Simulation summary

[r²SCAN-L] tetragonal Sr2Ti2AsSbOF2 (I4mm), Cl_O defect, 1 in 4: electronic density of states near the Fermi level (within about 0.4 eV) = 0.412 states/eV per atom
[DFT-PBEsol] ScTa2Ga4, (101) film, about 13 Å thick (on the ordered crystal's own axes), with Al for the outermost Ga: electronic density of states near the Fermi level (within about 0.2 eV) = 0.672 states/eV per atom
[MS0] Sb6S4Te5, neutral Te_S defect (site 1 of 4) in a sheet, 30-atom cell (remark: doubtful): conduction band minimum below the vacuum level = 4.13 eV
[HSEsol] Mn3Rh, (111)-oriented film, about 8 Å thick: work function = 4.95 eV
[r²SCAN+D3(BJ)] trigonal Ti3S4Se2 (P3m1), neutral V_S defect (site 1 of 4), 36-atom cell, from the pure elements: formation energy E_f = 3.18 eV
[DFT-r2SCAN] cubic MoCu3Te4 (P-43m), neutral Cu_i defect, 32-atom cell, from the pure elements: formation energy E_f = 0.82 eV
[DFT-r2SCAN] hexagonal CoAl3(0001) (P63/mmc), 3.7 Å film: work function = 3.94 eV
[r²SCAN+SOC] monoclinic Y2Hf2N3(0 0 1) (C2/m), 5.5 Å film: calculated band gap Eg = 0.00 eV
[DFT-HSE06] chalcopyrite BeGeN2(1 1 0), 5.9 Å film: surface formation energy = 2.24 J/m2
[DFT-r2SCAN] orthorhombic La2Pt4CuSi3 (C222), In_Si defect (5-fold site), 1 in 9: energy of substitution = 0.61 eV
[PET-OMat-S (machine-learned potential)] Si2Se, neutral Se_Si defect (next to 2 Se and 2 Si) in a sheet, 24-atom cell, Se-rich: formation energy E_f = 1.54 eV
[MACE-MPA-0+D3(BJ) (machine-learned potential)] rhombohedral MoSSe (R3m), 2D form, 4 layers: cleavage energy = 0.51 J/m2
[PET-OMat-S (machine-learned potential)] tetragonal ordered W0.5Mo0.5Pd2 (P4/mmm): atomic volume = 15.3 Å³ per atom
[DFT-PBEsol] orthorhombic CaTi2O4 (Cmcm), Sb_Ti defect, 1 in 12 (remark: doubtful: two programs disagree under PBEsol): energy of substitution = 6.27 eV
[DFT-PBEsol] tetragonal ordered Ta0.5Nb0.5S2 (I41md): electronic density of states near the Fermi level (within about 0.4 eV) = 0.512 states/eV per atom, maximum zone-centre phonon frequency ω_max of the modelled cell = 445.3 cm-1
[DFT-HSE06] hexagonal Ti3Ni3GeSi2 (P-62m): electronic density of states near the Fermi level (within about 0.2 eV) = 0.369 states/eV per atom
[PBEsol+DMFT] tetragonal Fe4Co2PtNi (P4/mmm), neutral V_Ni defect, 32-atom cell: maximum PM-phase persistent d-shell moment = 2.134 μ_B, maximum short-time (τ = 0) d-shell moment = 2.556 μ_B
[PET-MAD-S 1.6 (machine-learned potential)] tetragonal TaRhCu2 (I-4m2), neutral Rh_Ta defect, 36-atom cell, from the pure elements: formation energy E_f = -0.01 eV
[DFT-r2SCAN] Ta2MoAlN2 (P21/m), neutral Al-on-Ta antisite (site 2 of 2), 24-atom cell: mean radial displacement of the defect's first coordination shell (positive outward) = -0.062 Å, displacement d_max of the most displaced host atom = 0.117 Å
[B3LYP] Sc2Bi2Se4TeS (C2/m): calculated band gap Eg = 1.85 eV
[r²SCAN-L] rhombohedral IGZO (R3m), Fe_Ga defect, 1 in 7: M_tot per cell = 3.002 μ_B, maximum spin magnetic moment on a single atom = 2.628 μ_B
[DFT-r2SCAN] Zr2V3Pt (P63/mmc), neutral V vacancy, 36-atom cell: electronic density of states near the Fermi level (within about 0.4 eV) = 0.967 states/eV per atom
[WC] tetragonal BaCa2Mg (P4/mmm), In_Mg defect, 1 in 8: energy of substitution = -1.06 eV
[DFT-HSE06] rhombohedral PbRu2ZrO6 (R3), Ga_Pb defect, 1 in 4: electronic density of states near the Fermi level (within about 0.4 eV) = 0.049 states/eV per atom, spin polarization near the Fermi level = -98.64 %, M_tot per cell = 7 μ_B, maximum spin magnetic moment on a single atom = 0.727 μ_B
[r²SCAN+rVV10] tetragonal NbRu5NiAl5 (I-4m2), neutral V_Al defect (site 2 of 3), 24-atom cell, from the pure elements: formation energy E_f = 4.25 eV
[r²SCAN+D3(BJ)] Zr3NbTe8 (R-3m), sheet, 2 layers (remark: doubtful): electronic density of states near the Fermi level (within about 0.2 eV) = 0.255 states/eV per atom
[DD-RSH-CAM] Sr2ScNbO6 (P21/c): calculated largest energy gap near the Fermi level = 5.854 eV, calculated electronic gap between occupied and empty levels = 5.854 eV
[DFT-r2SCAN] orthorhombic ordered Cd0.5Hg0.5Te (Pnma): calculated band gap Eg = 0.68 eV
[DFT-r2SCAN] trigonal Pb2SnSTe2(11-20) (P-3m1), 6.6 Å film: avg. NN distance rNN = 2.969 Å, film thickness measured between the outermost atomic centers = 4.455 Å, closest atom–atom distance = 2.764 Å
[PET-OMat-S (machine-learned potential)] cubic Ni7Al (Fm-3m), Cd_Al defect, 1 in 4: energy of substitution = 2.43 eV
[r²SCAN+rVV10] orthorhombic Ag2NiGaF8(0 1 0) (Cmmm), 7.4 Å film: magnetization M = 0.08 μ_B/atom
[DFT-HSE06] monoclinic TiTa5 (P21/m), Hf_Ti defect, 1 in 4: energy of substitution = 0.25 eV